According to LDA, a SnAg2Te3(100) slab (Imm2) (t_film = 9.1 Å) (remark: doubtful) has a DOS near EF (about ±0.2 eV) of 0.151 states/eV per atom.

At the LDA level, a rock-salt InN(110) slab (t_film = 11.5 Å) shows a DOS near EF (about ±0.2 eV) of 0.176 states/eV per atom.

At the LDA level, Ta3Ge4Si2 (C2) shows a DOS near EF (about ±0.2 eV) of 0.386 states/eV per atom.

At the GGA-PBE level, the (001) surface of Fe (Fm-3m) (11.9 Å film) (remark: doubtful) shows a DOS near EF (about ±0.2 eV) of 1.917 states/eV per atom.

According to GGA-PBE, TiTaGe2Si2 (C2) has a DOS near EF (about ±0.2 eV) of 0.301 states/eV per atom.

At the GGA-PBEsol level, In5P3Bi2 (I-4m2) (remark: doubtful) shows a DOS near EF (about ±0.2 eV) of 0.038 states/eV per atom.

At the GGA-PBE level, α-Ti (P63/mmc) shows a DOS near EF (about ±0.2 eV) of 1.045 states/eV per atom and an average electron speed at the Fermi level of 2.797 10⁵ m/s.

At the GGA-PBEsol level, the (010) surface of TaW3 (Cmmm) (9.0 Å film) shows a DOS near EF (about ±0.2 eV) of 0.686 states/eV per atom.

At the GGA-PBE level, B2 AlRu (Pm-3m) shows a DOS near EF (about ±0.2 eV) of 0.767 states/eV per atom and an average electron speed at the Fermi level of 5.710 10⁵ m/s.

According to rSCAN, SnCdAs2 (R-3m) has a DOS near EF (about ±0.2 eV) of 0.521 states/eV per atom and an average electron speed at the Fermi level of 7.685 10⁵ m/s.

According to r²SCAN, Zr2CAl MAX phase has a DOS near EF (about ±0.2 eV) of 0.305 states/eV per atom.

At the GGA-PBEsol level, a (110) film of Cu (about 10 Å thick, with Fe for the outermost Cu) (remark: doubtful) shows a DOS near EF (about ±0.2 eV) of 0.636 states/eV per atom.

At the GGA-PBEsol level, PbHfNP (R3m) shows a DOS near EF (about ±0.2 eV) of 0.300 states/eV per atom and an average electron speed at the Fermi level of 4.451 10⁵ m/s.

According to GGA-PBEsol, InCuBaH6 (F-43m) has a DOS near EF (about ±0.2 eV) of 0.126 states/eV per atom.

At the PBE+D3(BJ) level, a sheet of TiS2 (P-3m1) (3 layers) (remark: doubtful) shows a DOS near EF (about ±0.2 eV) of 0.144 states/eV per atom.

According to GGA-PBEsol, the (0001) surface of C40 VSi2 (P6222) (10.6 Å film) has a DOS near EF (about ±0.2 eV) of 0.662 states/eV per atom, an electron spin polarization in an energy window around EF of -4.62 % and a largest on-site spin moment of 0.861 μB.

According to GGA-PBE, the (010) surface of IrCo2Al (Immm) (8.2 Å film) has a DOS near EF (about ±0.2 eV) of 1.064 states/eV per atom, an electron spin polarization in an energy window around EF of -48.81 % and a largest on-site spin moment of 1.649 μB.

At the GGA-PBEsol level, the (010) surface of Zr2SiGe (Pmn21) (7.0 Å film) (remark: doubtful) shows a DOS near EF (about ±0.2 eV) of 0.497 states/eV per atom.

According to GGA-PBE, a MoW3(0001) slab (R-3m) (t_film = 5.5 Å) has a DOS near EF (about ±0.2 eV) of 0.985 states/eV per atom.

According to GGA-PBEsol, the (0001) surface of C40 NbSi2 (P6422) (4.4 Å film) has a DOS near EF (about ±0.2 eV) of 0.554 states/eV per atom.

At the GGA-PBE level, a TaMoW2N4(11-20) slab (P3m1) (t_film = 7.2 Å) shows a DOS near EF (about ±0.2 eV) of 0.593 states/eV per atom.

At the GGA-PBEsol level, CuCa2O2Cl2 (I4/mmm) shows a DOS near EF (about ±0.2 eV) of 0.121 states/eV per atom.

At the vdW-DF-cx level, a hexagonal TaSi2(0001) slab (t_film = 8.7 Å) shows a DOS near EF (about ±0.2 eV) of 0.766 states/eV per atom.

According to GGA-PBEsol, a ZnFe2LiAs2(110) slab (Pmma) (t_film = 3.8 Å) (remark: doubtful) has a DOS near EF (about ±0.2 eV) of 1.061 states/eV per atom.

At the r²SCAN level, a CuTh2(101) slab (I4/mcm) (t_film = 11.1 Å) shows a DOS near EF (about ±0.2 eV) of 1.138 states/eV per atom.

At the LDA level, a sheet of 1T-PtSe2 (P-3m1) (3 layers) (remark: doubtful) shows a DOS near EF (about ±0.2 eV) of 0.195 states/eV per atom.

At the LDA level, Pt2SSe3 (Pm) shows a DOS near EF (about ±0.2 eV) of 0.158 states/eV per atom.

At the vdW-DF-cx level, alpha-MoB2 (P6/mmm) shows a DOS near EF (about ±0.2 eV) of 0.494 states/eV per atom and an average electron speed at the Fermi level of 6.429 10⁵ m/s.

According to GGA-PBE, the (110) surface of Ta (Im-3m) (7.0 Å film) has a DOS near EF (about ±0.2 eV) of 1.362 states/eV per atom.

At the GGA-PBE level, the (110) surface of Ni2HgSi (P4/mmm) (4.0 Å film) shows a DOS near EF (about ±0.2 eV) of 0.621 states/eV per atom.

At the GGA-PBEsol level, the (100) surface of TiVGeSi3 (C2) (6.2 Å film) shows a DOS near EF (about ±0.2 eV) of 0.692 states/eV per atom.

According to GGA-PBEsol, a (001) film of NiGe (about 9 Å thick, with Al for the outermost Ge) (remark: doubtful) has a DOS near EF (about ±0.2 eV) of 0.412 states/eV per atom.